zinc-blende CdSe (F-43m), (110) surface, 13.2 Å film
functional: HSE06@PBE
computed band-gap energy: 1.81 eV
measured: bulk CdSe (sphalerite, F-43m): band gap = 1.7 eV (300 K, direct)